At the rev-vdW-DF2 level, the reaction MoOI4* → MoOI3* + I* on Si-terminated tetragonal MoSi2(112) (remark: this method puts whole depositions too far uphill; the surface itself rearranges) shows a reaction energy for separately adsorbed reactants and products of -1.30 eV.